Simulation summary

| Formula | Symmetry | Case | Method | Remark | Result |
|---|---|---|---|---|---|
| Ti3Pt2Zn intermetallic | Pmma | substitutional Hf on the Ti site (next to 4 Pt, 4 Ti and 4 Zn), 1 in 12 | r2SCAN | doubtful | net spin magnetic moment per cell 7.518 Bohr magnetons; largest on-site spin moment 0.629 Bohr magnetons |
| lithium titanium fluoride Li2TiF6 | P-31m | neutral vacancy on the F sublattice, 27-atom cell | TASK | - | net spin magnetic moment per cell 1 Bohr magnetons; largest on-site spin moment 0.705 Bohr magnetons |
| ilmenite MgTiO3 | - | substitutional Ag on the Mg site, 1 in 8 | r2SCAN | - | net spin magnetic moment per cell 1 Bohr magnetons; largest on-site spin moment 0.443 Bohr magnetons |
| lanthanum gold oxide LaAuO3 | P21/m | neutral Cu at an interstitial site, 30-atom cell | r²SCAN+D4 | - | net spin magnetic moment per cell 1 Bohr magnetons; largest on-site spin moment 0.429 Bohr magnetons |
| PtPdF5 | C2/c | Ir substituting for Pt, 1 in 4 | r²SCAN+rVV10 | doubtful | net spin magnetic moment per cell 0.823 Bohr magnetons |
| Cd3ZnS3Te | P3m1 | Ga substituting for Zn, 1 in 4 | HSE06 | doubtful | net spin magnetic moment per cell 0.500 Bohr magnetons; largest on-site spin moment 0.168 Bohr magnetons |
| lead hafnium titanium oxide Pb3Hf2TiO9 | P3m1 | substitutional Sb on the Hf site (site 1 of 2), 1 in 4 | PBEsol | doubtful: the cell isn't fully relaxed | net spin magnetic moment per cell 0.877 Bohr magnetons; largest on-site spin moment 0.198 Bohr magnetons |
| Cs5Br3I2 | C2/m | neutral F at an interstitial site, 30-atom cell | HISS | - | net spin magnetic moment per cell 1 Bohr magnetons; largest on-site spin moment 0.259 Bohr magnetons |
| cesium lithium iron sulfide CsLiFeS2 | Cmme | substitutional P on the S site, 1 in 12 | r2SCAN | - | net spin magnetic moment per cell 23 Bohr magnetons; largest on-site spin moment 3.397 Bohr magnetons |
| Bi4Sb2SeTe8 | P3m1 | neutral Bi vacancy (site 2 of 4), 45-atom cell | r²SCAN+D3(BJ) | doubtful: the moment doesn't fit the electron count, so bands are partly filled on this k-mesh | net spin magnetic moment per cell 1.222 Bohr magnetons; largest on-site spin moment 0.164 Bohr magnetons |
| CuSiO3 | Pmma | substitutional P on the Si site, 12.5% P | MVS | not the ground state | net spin magnetic moment per cell 7 Bohr magnetons; largest on-site spin moment 0.633 Bohr magnetons |
| epsilon-InSe | - | substitutional Au on the Se site (site 1 of 2), 1 in 16 | r²SCAN+D3(BJ) | doubtful: the moment doesn't fit the electron count, so bands are partly filled on this k-mesh | net spin magnetic moment per cell 0.778 Bohr magnetons; largest on-site spin moment 0.087 Bohr magnetons |
| TiGeO4 | P2/c | substitutional Sb on the Ti site, 1 in 4 | SCAN0 | doubtful | net spin magnetic moment per cell 0.000 Bohr magnetons; largest on-site spin moment 0.001 Bohr magnetons |
| calcium vanadium nitride Ca2VN3 | Cmc21 | neutral vacancy on the N sublattice (5-fold site), 36-atom cell | PBEsol | - | net spin magnetic moment per cell 1 Bohr magnetons; largest on-site spin moment 0.288 Bohr magnetons |
| magnesium manganese hafnium selenide MgMnHfSe4 | Imma | substitutional Ag on the Mn site, 1 in 4 | r2SCAN | doubtful: the moment doesn't fit the electron count, so bands are partly filled on this k-mesh | net spin magnetic moment per cell 5.181 Bohr magnetons; largest on-site spin moment 4.477 Bohr magnetons |
| wolframite InTaO4 | - | substitutional Pt on the In site, 12.5% Pt | r2SCAN | - | net spin magnetic moment per cell 1 Bohr magnetons; largest on-site spin moment 0.574 Bohr magnetons |
| CrNbCN | R3m | substitutional Mo on the Nb site, 1 in 7 | HSE06 | doubtful | net spin magnetic moment per cell 13.14 Bohr magnetons; largest on-site spin moment 2.674 Bohr magnetons |
| alpha-V2O5 | Pmmn | substitutional Te on the vanadium site, 1 in 8 | PBEsol+SOC | - | net spin magnetic moment per cell 0.997 Bohr magnetons; largest on-site spin moment 0.373 Bohr magnetons; largest orbital moment magnitude on any atom 0.003 Bohr magnetons |
| 2H delafossite CuAlO2 | - | substitutional Pt on the Cu site, 1 in 8 | BLYP+U | - | net spin magnetic moment per cell 1.002 Bohr magnetons; largest on-site spin moment 0.328 Bohr magnetons |
| manganese tungsten oxide Mn3WO6 | R3 | neutral vacancy on the O sublattice (site 2 of 2), 40-atom cell | PBEsol | - | net spin magnetic moment per cell 20 Bohr magnetons; largest on-site spin moment 4.012 Bohr magnetons |
| titanium vanadium oxide Ti2VO5 | C2/c | substitutional Pb on the Ti site, 1 in 8 | r²SCAN+rVV10 | - | net spin magnetic moment per cell 10 Bohr magnetons; largest on-site spin moment 1.945 Bohr magnetons |
| manganese palladium oxide MnPdO4 | - | substitutional F on the O site (next to 2 Mn and 1 Pd) in a sheet, 1 in 24 | PBEsol | not the ground state | net spin magnetic moment per cell 17 Bohr magnetons; largest on-site spin moment 2.492 Bohr magnetons |
| Sn2GeSi3N8 | R3m | neutral vacancy on the Si sublattice, 28-atom cell | HSE06 | - | net spin magnetic moment per cell 4 Bohr magnetons; largest on-site spin moment 0.613 Bohr magnetons |
| copper manganese tungsten selenide Cu6MnWSe8 | P-4m2 | substitutional Bi on the Se site (next to 3 Cu and 1 Mn), 1 in 16 | BEEF-vdW | - | net spin magnetic moment per cell 5.001 Bohr magnetons; largest on-site spin moment 3.137 Bohr magnetons |
| Li4HF3 | Pm-3m | neutral vacancy on the H sublattice, 32-atom cell | PBEsol | - | net spin magnetic moment per cell 0.999 Bohr magnetons; largest on-site spin moment 0.017 Bohr magnetons |
| cesium nickel chloride Cs2NiCl5 | I4mm | neutral vacancy on the Cs sublattice, 32-atom cell | PBEsol | - | net spin magnetic moment per cell 3 Bohr magnetons; largest on-site spin moment 0.543 Bohr magnetons |
| yttrium scandium gallium nitride Y2Sc5GaN8 | C222 | neutral interstitial N, 32-atom cell | r2SCAN | - | net spin magnetic moment per cell 1 Bohr magnetons |
| potassium silver antimonide K3Ag3Sb2 | R-3m | substitutional Ge on the Sb site, 1 in 8 | BLYP | - | net spin magnetic moment per cell 0.933 Bohr magnetons; largest on-site spin moment 0.371 Bohr magnetons |
| gadolinium thallium selenide GdTlSe2 | R-3m | substitutional Hg on the Tl site, 1 in 7 | PBEsol+U | doubtful | net spin magnetic moment per cell 49 Bohr magnetons; largest on-site spin moment 6.879 Bohr magnetons |
| KBiSeTe | R3m | substitutional Sb on the Se site, 1 in 7 | PBEsol | doubtful: the moment doesn't fit the electron count, so bands are partly filled on this k-mesh | net spin magnetic moment per cell 0.533 Bohr magnetons; largest on-site spin moment 0.138 Bohr magnetons |
| LuOBr | - | substitutional Te on the Br site in a sheet, 12.5% Te | PBEsol | doubtful: the moment doesn't fit the electron count, so bands are partly filled on this k-mesh | net spin magnetic moment per cell 0.778 Bohr magnetons; largest on-site spin moment 0.448 Bohr magnetons |
| magnesium phosphide MgP2 | Cmce | substitutional Pb on the P site (3-fold site), 1 in 48 | PBEsol+D3(BJ) | doubtful: the moment doesn't fit the electron count, so bands are partly filled on this k-mesh | net spin magnetic moment per cell 0.503 Bohr magnetons; largest on-site spin moment 0.167 Bohr magnetons |